formula	functional	remark	n-type SBH [eV]	p-type SBH [eV]
PaAs2(001)/LaOCl(001) interface	r2SCAN+rVV10 with HSE06 band edges	this method failed a lab check: a barrier's change between two metals on one substrate	2.09	3.52